Calculated properties

Task: estimate the r2SCAN+rVV10 result for ScInTe3 (space group R3m, #160).
Answer: theoretical energy gap of a single layer in vacuum 0.74 eV

Task: estimate the r2SCAN+D3 result for churchite-type YPO4·2H2O.
Answer: theoretical energy gap of a single layer in vacuum 5.76 eV